Relaxed structures from a DFT study of the Ta-terminated rock-salt TaN(111) / Si-terminated fluorite CoSi2(111) junction

They can include metastable forms and reference structures, such as a clean host or a free molecule. Learned potentials proposed many of the starting structures, and made any amorphous part.

The stack (Co36N52Si72Ta52), relaxed in r2SCAN under constraints:
212
Lattice="11.2426 0 0 -5.6213 9.7364 0 0 0 35" pbc="T T F"
N 1.73 0.499 6.5
N 9.945 1.248 6.5
N 6.919 1.997 6.5
N 3.892 2.746 6.5
N 0.865 3.495 6.5
N -2.162 4.244 6.5
N 6.054 4.993 6.5
N 3.027 5.742 6.5
N 0 6.491 6.5
N -3.027 7.24 6.5
N 5.189 7.989 6.5
N 2.162 8.738 6.5
N -0.865 9.487 6.5
Ta 6.486 0.25 7.764
Ta 3.459 0.999 7.764
Ta 0.432 1.748 7.764
Ta 8.648 2.497 7.764
Ta 5.621 3.245 7.764
Ta 2.594 3.994 7.764
Ta -0.432 4.743 7.764
Ta 7.783 5.492 7.764
Ta 4.756 6.241 7.764
Ta 1.73 6.99 7.764
Ta -1.297 7.739 7.764
Ta -4.324 8.488 7.764
Ta 3.892 9.237 7.764
N 0 0 9.028
N 8.216 0.749 9.028
N 5.189 1.498 9.028
N 2.162 2.247 9.028
N -0.865 2.996 9.028
N 7.351 3.745 9.028
N 4.324 4.494 9.028
N 1.297 5.243 9.028
N -1.73 5.992 9.028
N 6.486 6.741 9.028
N 3.459 7.49 9.028
N 0.432 8.238 9.028
N -2.594 8.987 9.028
Ta 1.73 0.499 10.292
Ta 9.945 1.248 10.292
Ta 6.919 1.997 10.292
Ta 3.892 2.746 10.292
Ta 0.865 3.495 10.292
Ta -2.162 4.244 10.292
Ta 6.054 4.993 10.292
Ta 3.027 5.742 10.292
Ta 0 6.491 10.292
Ta -3.027 7.24 10.292
Ta 5.189 7.989 10.292
Ta 2.162 8.738 10.292
Ta -0.865 9.487 10.292
N 6.486 0.25 11.555
N 3.459 0.999 11.555
N 0.432 1.748 11.555
N 8.648 2.497 11.555
N 5.621 3.245 11.555
N 2.594 3.994 11.555
N -0.432 4.743 11.555
N 7.783 5.492 11.555
N 4.756 6.241 11.555
N 1.73 6.99 11.555
N -1.297 7.739 11.555
N -4.324 8.488 11.555
N 3.892 9.237 11.555
Ta 0 0 12.819
Ta 8.216 0.749 12.819
Ta 5.189 1.498 12.819
Ta 2.162 2.247 12.819
Ta -0.865 2.996 12.819
Ta 7.351 3.745 12.819
Ta 4.324 4.494 12.819
Ta 1.297 5.243 12.819
Ta -1.73 5.992 12.819
Ta 6.486 6.741 12.819
Ta 3.459 7.49 12.819
Ta 0.432 8.238 12.819
Ta -2.594 8.987 12.819
N 10.091 1.197 14.048
N 6.889 2.149 14.045
N 2.045 8.635 14.043
N 3.914 2.871 14.05
N 0.96 3.413 14.051
N -2.266 4.345 14.107
N 2.906 5.699 14.051
N 5.33 8.029 14.109
N -0.902 9.345 14.107
N 1.715 0.324 14.151
N 6.215 5.066 14.154
N -0.144 6.591 14.151
N -3.027 7.24 14.361
Ta 6.464 0.357 15.077
Ta 8.752 2.46 15.079
Ta 3.807 9.163 15.077
Ta 3.511 1.105 15.159
Ta -0.368 4.646 15.162
Ta 4.639 6.23 15.158
Ta 0.558 1.623 15.341
Ta 5.667 3.413 15.344
Ta 1.559 6.945 15.344
Ta 2.591 3.993 15.496
Ta 7.996 5.431 15.732
Ta -1.357 7.955 15.732
Ta -4.486 8.329 15.732
Si 7.937 2.962 17.331
Si 0.809 9.137 17.33
Si 4.647 9.612 17.332
Si 4.288 2.917 17.367
Si 0.81 3.058 17.369
Si -1.135 6.025 17.374
Si 2.671 5.999 17.368
Si 6.212 6.203 17.372
Si -2.928 9.49 17.372
Co 8.212 0.747 17.586
Co 4.636 0.664 17.688
Co -1.314 3.886 17.687
Co 4.449 7.425 17.691
Co -3.031 7.238 17.878
Co 0.837 0.808 17.976
Co 6.223 4.066 17.972
Co 0.71 7.101 17.974
Co 2.59 3.992 18.232
Si 6.327 1.817 18.748
Si 10.079 1.843 18.748
Si 2.604 8.317 18.749
Si 2.667 1.814 18.847
Si 0.666 5.014 18.847
Si 4.438 5.148 18.845
Si 8.166 5.068 18.766
Si -1.13 8.284 18.767
Si 6.354 8.361 18.768
Si 4.498 0.717 20.238
Si 8.209 0.745 20.186
Si -1.202 3.972 20.238
Si 4.467 7.281 20.238
Si 0.739 0.761 20.308
Si 6.307 4.004 20.306
Si -3.034 7.235 20.253
Si 0.715 7.204 20.307
Si 2.586 3.99 20.459
Co 6.35 1.816 20.994
Co 10.065 1.818 20.994
Co 8.207 5.07 21.018
Co -1.159 8.317 21.019
Co 2.589 8.335 20.994
Co 6.334 8.318 21.02
Co 2.646 1.789 21.077
Co 0.652 5.04 21.077
Co 4.464 5.141 21.076
Si 0.713 2.866 21.839
Si 4.498 2.931 21.839
Si 8.204 2.904 21.83
Si -1.188 6.167 21.836
Si 2.55 6.175 21.839
Si 6.359 6.17 21.835
Si -3.032 9.371 21.835
Si 0.719 9.399 21.83
Si 4.459 9.406 21.83
Si 2.588 1.827 23.354
Si 6.335 1.827 23.354
Si 10.083 1.827 23.354
Si 0.714 5.072 23.354
Si 4.462 5.072 23.354
Si 8.209 5.072 23.354
Si -1.16 8.318 23.354
Si 2.588 8.318 23.354
Si 6.335 8.318 23.354
Co 0.714 2.909 24.127
Co 4.462 2.909 24.127
Co 8.209 2.909 24.127
Co -1.16 6.154 24.127
Co 2.588 6.154 24.127
Co 6.335 6.154 24.127
Co -3.033 9.4 24.127
Co 0.714 9.4 24.127
Co 4.462 9.4 24.127
Si 0.714 0.745 24.901
Si 4.462 0.745 24.901
Si 8.209 0.745 24.901
Si -1.16 3.99 24.901
Si 2.588 3.99 24.901
Si 6.335 3.99 24.901
Si -3.033 7.236 24.901
Si 0.714 7.236 24.901
Si 4.462 7.236 24.901
Si 0.714 2.909 26.43
Si 4.462 2.909 26.43
Si 8.209 2.909 26.43
Si -1.16 6.154 26.43
Si 2.588 6.154 26.43
Si 6.335 6.154 26.43
Si -3.033 9.4 26.43
Si 0.714 9.4 26.43
Si 4.462 9.4 26.43
Co 0.714 0.745 27.203
Co 4.462 0.745 27.203
Co 8.209 0.745 27.203
Co -1.16 3.99 27.203
Co 2.588 3.99 27.203
Co 6.335 3.99 27.203
Co -3.033 7.236 27.203
Co 0.714 7.236 27.203
Co 4.462 7.236 27.203
Si 2.588 1.827 27.977
Si 6.335 1.827 27.977
Si 10.083 1.827 27.977
Si 0.714 5.072 27.977
Si 4.462 5.072 27.977
Si 8.209 5.072 27.977
Si -1.16 8.318 27.977
Si 2.588 8.318 27.977
Si 6.335 8.318 27.977

The stack (Co36N52Si72Ta52), relaxed in r2SCAN under constraints:
212
Lattice="11.2426 0 0 -5.6213 9.7364 0 0 0 35" pbc="T T F"
N 1.73 0.499 6.5
N 9.945 1.248 6.5
N 6.919 1.997 6.5
N 3.892 2.746 6.5
N 0.865 3.495 6.5
N -2.162 4.244 6.5
N 6.054 4.993 6.5
N 3.027 5.742 6.5
N 0 6.491 6.5
N -3.027 7.24 6.5
N 5.189 7.989 6.5
N 2.162 8.738 6.5
N -0.865 9.487 6.5
Ta 6.486 0.25 7.764
Ta 3.459 0.999 7.764
Ta 0.432 1.748 7.764
Ta 8.648 2.497 7.764
Ta 5.621 3.245 7.764
Ta 2.594 3.994 7.764
Ta -0.432 4.743 7.764
Ta 7.783 5.492 7.764
Ta 4.756 6.241 7.764
Ta 1.73 6.99 7.764
Ta -1.297 7.739 7.764
Ta -4.324 8.488 7.764
Ta 3.892 9.237 7.764
N 0 0 9.028
N 8.216 0.749 9.028
N 5.189 1.498 9.028
N 2.162 2.247 9.028
N -0.865 2.996 9.028
N 7.351 3.745 9.028
N 4.324 4.494 9.028
N 1.297 5.243 9.028
N -1.73 5.992 9.028
N 6.486 6.741 9.028
N 3.459 7.49 9.028
N 0.432 8.238 9.028
N -2.594 8.987 9.028
Ta 1.73 0.499 10.292
Ta 9.945 1.248 10.292
Ta 6.919 1.997 10.292
Ta 3.892 2.746 10.292
Ta 0.865 3.495 10.292
Ta -2.162 4.244 10.292
Ta 6.054 4.993 10.292
Ta 3.027 5.742 10.292
Ta 0 6.491 10.292
Ta -3.027 7.24 10.292
Ta 5.189 7.989 10.292
Ta 2.162 8.738 10.292
Ta -0.865 9.487 10.292
N 6.486 0.25 11.555
N 3.459 0.999 11.555
N 0.432 1.748 11.555
N 8.648 2.497 11.555
N 5.621 3.245 11.555
N 2.594 3.994 11.555
N -0.432 4.743 11.555
N 7.783 5.492 11.555
N 4.756 6.241 11.555
N 1.73 6.99 11.555
N -1.297 7.739 11.555
N -4.324 8.488 11.555
N 3.892 9.237 11.555
Ta 0 0 12.819
Ta 8.216 0.749 12.819
Ta 5.189 1.498 12.819
Ta 2.162 2.247 12.819
Ta -0.865 2.996 12.819
Ta 7.351 3.745 12.819
Ta 4.324 4.494 12.819
Ta 1.297 5.243 12.819
Ta -1.73 5.992 12.819
Ta 6.486 6.741 12.819
Ta 3.459 7.49 12.819
Ta 0.432 8.238 12.819
Ta -2.594 8.987 12.819
N 1.679 0.565 14.035
N 7.004 2.002 14.036
N -0.04 6.411 14.035
N -0.868 9.485 14.048
N 10.017 1.327 14.079
N 3.942 2.862 14.076
N 0.754 3.516 14.077
N -2.128 4.139 14.078
N -3.148 7.229 14.076
N 2.24 8.648 14.074
N 5.887 5.062 14.167
N 3.175 5.851 14.167
N 5.215 7.814 14.165
Ta 6.55 0.186 15.092
Ta 3.477 1.088 15.083
Ta -1.379 7.71 15.094
Ta 2.531 4.083 15.226
Ta 7.735 5.397 15.231
Ta 4.002 9.239 15.238
Ta 5.714 3.21 15.311
Ta 1.658 6.934 15.299
Ta -4.338 8.583 15.321
Ta 0.562 1.855 15.487
Ta 8.681 2.321 15.489
Ta -0.599 4.798 15.49
Ta 4.756 6.238 15.772
Si 2.651 0.807 17.384
Si 10.282 0.939 17.388
Si 6.738 1.033 17.389
Si 0.958 3.93 17.385
Si 4.543 4.053 17.357
Si 8.648 4.098 17.386
Si -0.749 7.116 17.393
Si 6.745 7.141 17.364
Si 2.967 7.505 17.358
Co 4.666 1.883 17.793
Co 6.547 5.02 17.765
Co 2.807 5.287 17.765
Co -2.681 8.326 17.811
Co 4.903 8.394 17.767
Co 1.027 8.489 17.79
Co 0.923 1.857 18.216
Co 8.505 2.007 18.22
Co -0.78 5.098 18.222
Si 4.753 6.233 18.732
Si -0.87 9.479 18.747
Si 2.824 2.982 18.811
Si 6.559 2.989 18.838
Si -2.709 6.182 18.817
Si 1.043 6.296 18.835
Si -4.582 9.419 18.839
Si 2.904 9.531 18.814
Si -0.863 2.985 18.987
Si 4.723 1.892 20.242
Si -2.719 8.375 20.247
Si 1.007 8.427 20.242
Si 6.611 5.13 20.255
Si 2.868 5.172 20.253
Si 4.776 8.393 20.254
Si 0.989 1.892 20.456
Si 8.498 1.923 20.458
Si -0.853 5.141 20.46
Co 4.752 6.232 21.003
Co -0.869 9.478 21.032
Co 2.895 3.021 21.063
Co 6.567 2.985 21.093
Co -2.781 6.227 21.067
Co 1.033 6.283 21.091
Co -4.588 9.427 21.095
Co 2.899 9.445 21.065
Co -0.869 2.985 21.217
Si 2.898 0.83 21.867
Si 6.621 0.803 21.867
Si 10.388 0.777 21.886
Si 1.038 4.105 21.886
Si 4.74 4.099 21.88
Si 8.453 4.077 21.888
Si -0.884 7.329 21.867
Si 2.911 7.31 21.88
Si 6.606 7.288 21.88
Si -0.865 2.99 23.402
Si 2.882 2.99 23.402
Si 6.63 2.99 23.402
Si -2.739 6.235 23.402
Si 1.008 6.235 23.402
Si 4.756 6.235 23.402
Si -4.613 9.48 23.402
Si -0.865 9.48 23.402
Si 2.882 9.48 23.402
Co 2.882 0.826 24.176
Co 6.63 0.826 24.176
Co 10.377 0.826 24.176
Co 1.008 4.071 24.176
Co 4.756 4.071 24.176
Co 8.503 4.071 24.176
Co -0.865 7.317 24.176
Co 2.882 7.317 24.176
Co 6.63 7.317 24.176
Si 1.008 1.908 24.95
Si 4.756 1.908 24.95
Si 8.503 1.908 24.95
Si -0.865 5.153 24.95
Si 2.882 5.153 24.95
Si 6.63 5.153 24.95
Si -2.739 8.399 24.95
Si 1.008 8.399 24.95
Si 4.756 8.399 24.95
Si 2.882 0.826 26.478
Si 6.63 0.826 26.478
Si 10.377 0.826 26.478
Si 1.008 4.071 26.478
Si 4.756 4.071 26.478
Si 8.503 4.071 26.478
Si -0.865 7.317 26.478
Si 2.882 7.317 26.478
Si 6.63 7.317 26.478
Co 1.008 1.908 27.252
Co 4.756 1.908 27.252
Co 8.503 1.908 27.252
Co -0.865 5.153 27.252
Co 2.882 5.153 27.252
Co 6.63 5.153 27.252
Co -2.739 8.399 27.252
Co 1.008 8.399 27.252
Co 4.756 8.399 27.252
Si -0.865 2.99 28.026
Si 2.882 2.99 28.026
Si 6.63 2.99 28.026
Si -2.739 6.235 28.026
Si 1.008 6.235 28.026
Si 4.756 6.235 28.026
Si -4.613 9.48 28.026
Si -0.865 9.48 28.026
Si 2.882 9.48 28.026

The stack (Co36N52Si72Ta52), relaxed in r2SCAN under constraints:
212
Lattice="11.2426 0 0 -5.6213 9.7364 0 0 0 35" pbc="T T F"
N 1.73 0.499 6.5
N 9.945 1.248 6.5
N 6.919 1.997 6.5
N 3.892 2.746 6.5
N 0.865 3.495 6.5
N -2.162 4.244 6.5
N 6.054 4.993 6.5
N 3.027 5.742 6.5
N 0 6.491 6.5
N -3.027 7.24 6.5
N 5.189 7.989 6.5
N 2.162 8.738 6.5
N -0.865 9.487 6.5
Ta 6.486 0.25 7.764
Ta 3.459 0.999 7.764
Ta 0.432 1.748 7.764
Ta 8.648 2.497 7.764
Ta 5.621 3.245 7.764
Ta 2.594 3.994 7.764
Ta -0.432 4.743 7.764
Ta 7.783 5.492 7.764
Ta 4.756 6.241 7.764
Ta 1.73 6.99 7.764
Ta -1.297 7.739 7.764
Ta -4.324 8.488 7.764
Ta 3.892 9.237 7.764
N 0 0 9.028
N 8.216 0.749 9.028
N 5.189 1.498 9.028
N 2.162 2.247 9.028
N -0.865 2.996 9.028
N 7.351 3.745 9.028
N 4.324 4.494 9.028
N 1.297 5.243 9.028
N -1.73 5.992 9.028
N 6.486 6.741 9.028
N 3.459 7.49 9.028
N 0.432 8.238 9.028
N -2.594 8.987 9.028
Ta 1.73 0.499 10.292
Ta 9.945 1.248 10.292
Ta 6.919 1.997 10.292
Ta 3.892 2.746 10.292
Ta 0.865 3.495 10.292
Ta -2.162 4.244 10.292
Ta 6.054 4.993 10.292
Ta 3.027 5.742 10.292
Ta 0 6.491 10.292
Ta -3.027 7.24 10.292
Ta 5.189 7.989 10.292
Ta 2.162 8.738 10.292
Ta -0.865 9.487 10.292
N 6.486 0.25 11.555
N 3.459 0.999 11.555
N 0.432 1.748 11.555
N 8.648 2.497 11.555
N 5.621 3.245 11.555
N 2.594 3.994 11.555
N -0.432 4.743 11.555
N 7.783 5.492 11.555
N 4.756 6.241 11.555
N 1.73 6.99 11.555
N -1.297 7.739 11.555
N -4.324 8.488 11.555
N 3.892 9.237 11.555
Ta 0 0 12.819
Ta 8.216 0.749 12.819
Ta 5.189 1.498 12.819
Ta 2.162 2.247 12.819
Ta -0.865 2.996 12.819
Ta 7.351 3.745 12.819
Ta 4.324 4.494 12.819
Ta 1.297 5.243 12.819
Ta -1.73 5.992 12.819
Ta 6.486 6.741 12.819
Ta 3.459 7.49 12.819
Ta 0.432 8.238 12.819
Ta -2.594 8.987 12.819
N 1.612 0.439 14.025
N 3.998 2.675 14.025
N 0.874 3.626 14.024
N 9.9 1.257 14.068
N 6.864 1.894 14.086
N -2.159 4.376 14.104
N 6.167 4.925 14.102
N 3.061 5.776 14.067
N 0.113 6.499 14.086
N -3.139 7.176 14.1
N 5.125 8.087 14.084
N 2.163 8.739 14.099
N -0.847 9.436 14.069
Ta 3.376 0.917 15.095
Ta 0.408 1.862 15.099
Ta 2.705 3.963 15.105
Ta 8.528 2.605 15.225
Ta 4.919 6.289 15.229
Ta -1.333 7.577 15.235
Ta 6.37 0.1 15.44
Ta 5.636 3.188 15.385
Ta -0.394 4.787 15.386
Ta 1.916 6.963 15.437
Ta -4.379 8.494 15.384
Ta 3.82 9.412 15.439
Ta 7.787 5.494 15.729
Si 7.871 1.06 17.348
Si 3.902 7.635 17.349
Si 0.341 7.784 17.35
Si 0.196 0.963 17.385
Si 4.255 1.189 17.384
Si -1.683 4.222 17.413
Si 2.037 4.59 17.391
Si 5.798 4.59 17.412
Si -3.248 7.662 17.414
Co 7.628 3.315 17.798
Co -1.493 6.447 17.798
Co 5.976 6.717 17.798
Co 2.248 0.106 17.861
Co 0.268 3.242 17.864
Co 3.975 3.392 17.866
Co 5.991 0.115 18.183
Co 2.096 6.63 18.187
Co 4.021 9.733 18.186
Si 7.784 5.493 18.746
Si 2.164 2.246 18.78
Si 9.626 2.188 18.83
Si 4.004 5.551 18.831
Si -1.519 8.74 18.829
Si 5.874 2.285 18.855
Si 0.273 5.441 18.855
Si 5.961 8.75 18.855
Si 2.161 8.739 18.978
Si 2.194 0.095 20.267
Si 0.286 3.298 20.268
Si 4.014 3.349 20.268
Si 7.759 3.326 20.269
Si -1.567 6.554 20.27
Si 5.922 6.6 20.271
Si 5.927 0.096 20.438
Si 9.663 0.066 20.439
Si 2.148 6.582 20.44
Co 7.786 5.493 21.018
Co 2.165 2.247 21.064
Co 5.882 2.29 21.108
Co 9.634 2.273 21.082
Co 0.269 5.445 21.107
Co 4.072 5.502 21.083
Co -1.592 8.705 21.081
Co 5.964 8.744 21.108
Co 2.165 8.739 21.208
Si 0.291 1.185 21.878
Si 4.02 1.155 21.878
Si 7.769 1.202 21.894
Si -1.613 4.413 21.886
Si 2.181 4.398 21.878
Si 5.929 4.435 21.886
Si -3.445 7.629 21.885
Si 0.266 7.622 21.894
Si 4.078 7.652 21.895
Si 2.16 2.244 23.412
Si 5.907 2.244 23.412
Si 9.655 2.244 23.412
Si 0.286 5.489 23.412
Si 4.034 5.489 23.412
Si 7.781 5.489 23.412
Si -1.588 8.735 23.412
Si 2.16 8.735 23.412
Si 5.907 8.735 23.412
Co 0.286 1.162 24.186
Co 4.034 1.162 24.186
Co 7.781 1.162 24.186
Co -1.588 4.407 24.186
Co 2.16 4.407 24.186
Co 5.907 4.407 24.186
Co -3.461 7.653 24.186
Co 0.286 7.653 24.186
Co 4.034 7.653 24.186
Si 2.16 0.08 24.959
Si 5.907 0.08 24.959
Si 9.655 0.08 24.959
Si 0.286 3.326 24.959
Si 4.034 3.326 24.959
Si 7.781 3.326 24.959
Si -1.588 6.571 24.959
Si 2.16 6.571 24.959
Si 5.907 6.571 24.959
Si 0.286 1.162 26.488
Si 4.034 1.162 26.488
Si 7.781 1.162 26.488
Si -1.588 4.407 26.488
Si 2.16 4.407 26.488
Si 5.907 4.407 26.488
Si -3.461 7.653 26.488
Si 0.286 7.653 26.488
Si 4.034 7.653 26.488
Co 2.16 0.08 27.262
Co 5.907 0.08 27.262
Co 9.655 0.08 27.262
Co 0.286 3.326 27.262
Co 4.034 3.326 27.262
Co 7.781 3.326 27.262
Co -1.588 6.571 27.262
Co 2.16 6.571 27.262
Co 5.907 6.571 27.262
Si 2.16 2.244 28.035
Si 5.907 2.244 28.035
Si 9.655 2.244 28.035
Si 0.286 5.489 28.035
Si 4.034 5.489 28.035
Si 7.781 5.489 28.035
Si -1.588 8.735 28.035
Si 2.16 8.735 28.035
Si 5.907 8.735 28.035

The stack (Co36N52Si72Ta52), relaxed in r2SCAN under constraints:
212
Lattice="11.2426 0 0 -5.6213 9.7364 0 0 0 35" pbc="T T F"
N 1.73 0.499 6.5
N 9.945 1.248 6.5
N 6.919 1.997 6.5
N 3.892 2.746 6.5
N 0.865 3.495 6.5
N -2.162 4.244 6.5
N 6.054 4.993 6.5
N 3.027 5.742 6.5
N 0 6.491 6.5
N -3.027 7.24 6.5
N 5.189 7.989 6.5
N 2.162 8.738 6.5
N -0.865 9.487 6.5
Ta 6.486 0.25 7.764
Ta 3.459 0.999 7.764
Ta 0.432 1.748 7.764
Ta 8.648 2.497 7.764
Ta 5.621 3.245 7.764
Ta 2.594 3.994 7.764
Ta -0.432 4.743 7.764
Ta 7.783 5.492 7.764
Ta 4.756 6.241 7.764
Ta 1.73 6.99 7.764
Ta -1.297 7.739 7.764
Ta -4.324 8.488 7.764
Ta 3.892 9.237 7.764
N 0 0 9.028
N 8.216 0.749 9.028
N 5.189 1.498 9.028
N 2.162 2.247 9.028
N -0.865 2.996 9.028
N 7.351 3.745 9.028
N 4.324 4.494 9.028
N 1.297 5.243 9.028
N -1.73 5.992 9.028
N 6.486 6.741 9.028
N 3.459 7.49 9.028
N 0.432 8.238 9.028
N -2.594 8.987 9.028
Ta 1.73 0.499 10.292
Ta 9.945 1.248 10.292
Ta 6.919 1.997 10.292
Ta 3.892 2.746 10.292
Ta 0.865 3.495 10.292
Ta -2.162 4.244 10.292
Ta 6.054 4.993 10.292
Ta 3.027 5.742 10.292
Ta 0 6.491 10.292
Ta -3.027 7.24 10.292
Ta 5.189 7.989 10.292
Ta 2.162 8.738 10.292
Ta -0.865 9.487 10.292
N 6.486 0.25 11.555
N 3.459 0.999 11.555
N 0.432 1.748 11.555
N 8.648 2.497 11.555
N 5.621 3.245 11.555
N 2.594 3.994 11.555
N -0.432 4.743 11.555
N 7.783 5.492 11.555
N 4.756 6.241 11.555
N 1.73 6.99 11.555
N -1.297 7.739 11.555
N -4.324 8.488 11.555
N 3.892 9.237 11.555
Ta 0 0 12.819
Ta 8.216 0.749 12.819
Ta 5.189 1.498 12.819
Ta 2.162 2.247 12.819
Ta -0.865 2.996 12.819
Ta 7.351 3.745 12.819
Ta 4.324 4.494 12.819
Ta 1.297 5.243 12.819
Ta -1.73 5.992 12.819
Ta 6.486 6.741 12.819
Ta 3.459 7.49 12.819
Ta 0.432 8.238 12.819
Ta -2.594 8.987 12.819
N 5.259 7.89 14.004
N -0.901 9.566 13.999
N 1.852 0.45 14.069
N 10.039 1.299 14.055
N 6.988 1.911 14.125
N 3.769 2.682 14.099
N 0.843 3.573 14.081
N -2.126 4.326 14.06
N 6.018 4.988 14.06
N 2.926 5.68 14.05
N -0.033 6.493 14.073
N -3.087 7.09 14.08
N 2.072 8.994 14.21
Ta 1.737 7.139 15.077
Ta 4.127 9.262 15.142
Ta 0.651 1.76 15.248
Ta 5.614 3.097 15.176
Ta 4.663 6.191 15.191
Ta -1.43 7.812 15.164
Ta 8.934 2.567 15.308
Ta -4.305 8.432 15.293
Ta 2.576 4.005 15.425
Ta -0.418 4.88 15.445
Ta 7.644 5.297 15.427
Ta 3.499 0.919 15.645
Ta 7.14 0.646 15.974
Si -0.424 2.991 17.313
Si 7.274 3.141 17.256
Si 1.528 6.014 17.329
Si -2.034 6.168 17.316
Si -0.325 9.251 17.259
Si 3.682 2.98 17.407
Si 5.61 6.158 17.434
Si -4.11 9.686 17.386
Si 3.379 9.335 17.508
Co -2.29 8.423 17.75
Co 5.446 1.788 17.785
Co 1.649 2.069 17.795
Co 5.355 8.383 17.804
Co 8.993 1.797 17.946
Co 3.574 5.139 17.872
Co 1.535 8.229 17.979
Co -0.295 5.056 18.159
Co 7.368 5.148 18.186
Si 3.494 0.818 18.723
Si 7.181 0.706 18.818
Si -0.299 0.843 18.775
Si 5.439 4.032 18.828
Si -0.334 7.242 18.826
Si 3.484 7.233 18.794
Si -4.003 7.326 18.831
Si -2.123 3.954 18.911
Si 1.651 4.088 18.851
Si 1.619 1.908 20.246
Si 5.372 1.854 20.248
Si 5.355 8.367 20.247
Si 9.074 1.838 20.314
Si 3.52 5.114 20.276
Si 1.592 8.312 20.303
Si -2.157 8.378 20.25
Si -0.264 5.098 20.415
Si 7.258 5.112 20.426
Co -0.244 0.797 21.021
Co 3.481 0.799 20.996
Co 7.211 0.747 21.062
Co -2.129 3.979 21.145
Co 1.657 4.043 21.095
Co 5.359 4 21.072
Co -4.02 7.314 21.079
Co -0.31 7.294 21.079
Co 3.499 7.278 21.056
Si -0.22 2.933 21.866
Si 3.496 2.928 21.862
Si 7.216 2.908 21.867
Si -2.155 6.19 21.873
Si 1.608 6.217 21.855
Si 5.358 6.187 21.857
Si -0.292 9.447 21.861
Si 3.498 9.435 21.852
Si -4.004 9.468 21.855
Si -0.265 0.778 23.384
Si 3.482 0.778 23.384
Si 7.23 0.778 23.384
Si -2.139 4.024 23.384
Si 1.609 4.024 23.384
Si 5.356 4.024 23.384
Si -4.013 7.269 23.384
Si -0.265 7.269 23.384
Si 3.482 7.269 23.384
Co -0.265 2.942 24.158
Co 3.482 2.942 24.158
Co 7.23 2.942 24.158
Co -2.139 6.188 24.158
Co 1.609 6.188 24.158
Co 5.356 6.188 24.158
Co -4.013 9.433 24.158
Co -0.265 9.433 24.158
Co 3.482 9.433 24.158
Si 1.609 1.86 24.932
Si 5.356 1.86 24.932
Si 9.104 1.86 24.932
Si -0.265 5.106 24.932
Si 3.482 5.106 24.932
Si 7.23 5.106 24.932
Si -2.139 8.351 24.932
Si 1.609 8.351 24.932
Si 5.356 8.351 24.932
Si -0.265 2.942 26.46
Si 3.482 2.942 26.46
Si 7.23 2.942 26.46
Si -2.139 6.188 26.46
Si 1.609 6.188 26.46
Si 5.356 6.188 26.46
Si -4.013 9.433 26.46
Si -0.265 9.433 26.46
Si 3.482 9.433 26.46
Co 1.609 1.86 27.234
Co 5.356 1.86 27.234
Co 9.104 1.86 27.234
Co -0.265 5.106 27.234
Co 3.482 5.106 27.234
Co 7.23 5.106 27.234
Co -2.139 8.351 27.234
Co 1.609 8.351 27.234
Co 5.356 8.351 27.234
Si -0.265 0.778 28.008
Si 3.482 0.778 28.008
Si 7.23 0.778 28.008
Si -2.139 4.024 28.008
Si 1.609 4.024 28.008
Si 5.356 4.024 28.008
Si -4.013 7.269 28.008
Si -0.265 7.269 28.008
Si 3.482 7.269 28.008
